At the PBEsol level, a neutral Au vacancy in Li2AuGe (F-43m) (32-atom cell, from the pure elements) shows an energy of formation of 1.86 eV.